formula  case  functional  remark  ΔE_band relative to E_F at cation plane no. 1 (defective − defect-free) [eV]  ΔE_band relative to E_F at cation plane no. 2 (defective − defect-free) [eV]  ΔE_band relative to E_F at cation plane no. 3 (defective − defect-free) [eV]  ΔE_band relative to E_F at cation plane no. 4 (defective − defect-free) [eV]  ΔE_band relative to E_F at cation plane no. 5 (defective − defect-free) [eV]  ΔE_band relative to E_F at cation plane no. 6 (defective − defect-free) [eV]
a shorted capacitor of wurtzite Al0.67Sc0.33N (0001) between Pt(111) electrodes  8 cation planes thick, ordered alloy with zigzag chains of the rarer cation, fcc Pt strained to fit the film, abrupt single-domain model, polarized from bottom to top, with one N moved from the film's outermost layer into the electrode at the top interface, one per 55 Å², neutral cell, planes counted from the interface that the polarization points away from  r²SCAN+rVV10  not checked against measurements  -0.11  -0.22  -0.35  -0.49  -0.65  -0.77